Task: estimate the HSE result for half-Heusler TiNiSi.
Answer: computed E_g 1.09 eV